First-principles data

HSEsol run on cubic SnTe finished: calculated smallest direct gap = 0.218 eV [experiment: band gap 0.3 eV (0 K)]